DFT results

rhombohedral Ba2PbB6O12 [R-3c], calculated at 300 K; r2SCAN meta-GGA; median free path of the heat carriers 19 nm; median lifetime of heat-carrying phonons 6.2 ps
orthorhombic Ga2Al2Sb2O9 [Pbam], calculated at 600 K; r2SCAN meta-GGA; median free path of the heat carriers 13 nm; median lifetime of heat-carrying phonons 3.8 ps
monoclinic Sr2ZnRhO6 [P2_1/c], calculated at 300 K; r2SCAN meta-GGA; median free path of the heat carriers 6.8 nm; median speed of heat-carrying phonons 2.6 km s⁻¹; median lifetime of heat-carrying phonons 2.9 ps